Simulation summary

| Crystal | Symmetry | Method | Heat of formation [eV per atom] | experimental value |
|---|---|---|---|---|
| Bi2ThO4Cl2 | I4/mmm | HSE | -2.1 | - |
| CoSbTe | Pmn21 | r²SCAN | -0.2 | - |
| Mg<sub>2</sub>Cr<sub>2</sub>VO<sub>2</sub>(PO<sub>4</sub>)<sub>3</sub> | P1, no. 1 | r2SCAN+U | -2.6 | - |
| Al<sub>6</sub>SiTe<sub>3</sub>O<sub>20</sub> | Cmmm, no. 65 | r²SCAN | -2.4 | - |
| SnS | Ama2 | HSE06+D3 | -0.5 | SnS (Pnma): formation enthalpy -100 kJ/mol (298 K) |
| Ni<sub>5</sub>MnTi<sub>2</sub>O<sub>12</sub> | P1, no. 1 | r2SCANh | -2.0 | - |
| PdSn<sub>2</sub>S<sub>6</sub> | P-31m, no. 162 | HSE06+D3 | -0.4 | - |
| Pb<sub>2</sub>MgMnS<sub>2</sub>Br<sub>4</sub> | P2<sub>1</sub>/c, no. 14 | r2SCAN+U+rVV10 | -1.2 | - |
| Hf<sub>6</sub>VN<sub>7</sub> | R-3, no. 148 | r²SCAN | -1.8 | - |
| Na<sub>2</sub>TlW<sub>2</sub>Mo<sub>2</sub>O<sub>12</sub> | Cm, no. 8 | r²SCAN | -2.1 | - |
| Hg<sub>2</sub>PoF<sub>5</sub> | P4<sub>1</sub>2<sub>1</sub>2, no. 92 | r2SCAN+rVV10 | -1.7 | - |
| MgGeN<sub>2</sub> | Pca2<sub>1</sub>, no. 29 | r2SCAN+rVV10 | -0.8 | - |